| crystal | symmetry | case | theory | remark | substitution energy [eV] |
|---|---|---|---|---|---|
| ZrGeO4 | I4_1/a, no. 88 | Pd on the Ge site (Pd_Ge), 1 in 4 | HSE06 | - | 5.91 |
| CaMg5Pt6 | Cmmm, no. 65 | Cd on the Mg site (Cd_Mg) (site 2 of 3), 1 in 15 | r2SCAN | - | 0.76 |
| Hf3S2SeTe3 | Cm, no. 8 | Bi on the Hf site (Bi_Hf) (next to 2 S, 1 Se and 3 Te), 1 in 9 | r²SCAN+D3(BJ) | - | 3.55 |
| Ga3Al5N7As | Cm | Sn substituting for Ga (site 1 of 3), 1 in 6 | AM05 | doubtful: it includes the strain energy of another functional's geometry | 2.04 |
| B1 CdSe | - | Te on the Se site (Te_Se), 1 in 27 | HSE06 | doubtful: it includes the strain energy of another functional's geometry | 0.59 |
| Zn4S3Te | R3m, no. 160 | Cl on the Te site (Cl_Te) (site 2 of 2), 1 in 6 | r²SCAN+SOC | doubtful: it includes the strain energy of another functional's geometry | 0.27 |
| PdNiGe | P4/nmm, no. 129 | Cr on the Ge site (Cr_Ge), 1 in 8 | LDA | doubtful: it includes the strain energy of another functional's geometry | 3.15 |
| B2 IrAl | Pm-3m, no. 221 | Co on the Ir site (Co_Ir), 1 in 16 | revTPSS | doubtful: it includes the strain energy of another functional's geometry | 0.53 |
| Ba3AlO5 | I4/mcm, no. 140 | Cd on the Al site (Cd_Al), 1 in 8 | HSE06 | - | 8.55 |
| Y3Ag4InS8 | C2/m, no. 12 | Co on the Ag site (Co_Ag) (site 1 of 3), 1 in 8 | PBEsol | doubtful | 1.71 |
| In4Al3P2As5 | Cm, no. 8 | Sn on the As site (Sn_As) (site 1 of 5), 1 in 15 | PBEsol | - | 1.80 |
| UPt2Sn | P63/mmc | In substituting for Sn, 1 in 8 | rVV10 | doubtful | 0.04 |